AgSbS (C2/m)
functional: DFT (LDA)
remark: doubtful: it relaxed to a cell whose proportions differ from the given one's by over 8%
volume: 22.1 A^3/atom

K2AlH5 (P4/mmm)
functional: HSE12
volume: 15.4 A^3/atom

Ruddlesden-Popper Sr3Fe2O6 (I4/mmm)
functional: r2SCAN+rVV10
remark: not the ground state
volume: 13.6 A^3/atom

MgHg2Zn3Te6 (P3m1), -3.6% uniaxial strain along [0001]
functional: DFT (r2SCAN)
volume: 31.2 A^3/atom